DFT-r2SCAN predicts that hexagonal As4CaRh6 (space group P-6m2, #187) has a width of the energy window where the principal components of Re ε differ in sign of 0.00 eV, a CIELAB chroma of 2, a perceptual lightness L* of 77, a color coordinate a* of -2, a color coordinate b* of -1 and a minimum plasma frequency over polarization directions of 2.94 eV.
DFT-r2SCAN gives half-Heusler FeSbTa (space group F-43m, #216) a bulk modulus B0 of 190 GPa.
r2SCAN+rVV10, for the best-conducting or the mean polarisation gives C11b molybdenum disilicide (remark: above a zero of ε1 at 0.50 eV that is too damped to count) a lowest plasmon energy ħω_p (highest-conductivity or averaged polarization) of 21.87 eV.
DFT-r2SCAN gives orthorhombic yttrium indium oxide (space group Ibca, #73) a mass density of 5.95 g/cm³, an E_compound − E_competing phases of 42 meV atom⁻¹ and an E_coh of 5.83 eV per atom.
r2SCAN+rVV10 gives Cu2GaBS4 (space group I-4) a magnetization M of 0.0 μB per atom.
an independent-particle absorption spectrum (r2SCAN, shifted to HSE06's gap) gives triclinic copper metavanadate (space group P-1, #2) (gap: HSE06, wavelength: 193, thickness: 500) a theoretical absorption onset offset E_onset − Eg of 0.35 eV, a refractive index at 193 nm of 2.46 and a refractive-index anisotropy at 193 nm of 1.177.
DFT-r2SCAN predicts that cubic AgIn3Y4 (space group Im-3m, #229) has a formation energy of -0.5 eV per atom.
Boltzmann equation in r2SCAN+rVV10 gives tetragonal CaCd2HgSe4 (space group I-42m, #121) a coherence fraction κC/(κP + κC) at room temperature from r2SCAN BTE calculations of 18.70 %, a κL anisotropy (max/min) at room temperature from the r²SCAN phonon BTE of 1.16, a smallest eigenvalue of the κL tensor at room temperature (r2SCAN-BTE) of 0.57 W/(m·K), a ⟨Γ/ω⟩ (phonon BTE, r2SCAN, 300 K) of 4.67 % and an average lattice thermal conductivity at room temperature from the Boltzmann transport equation with r2SCAN of 0.63 W/(m·K).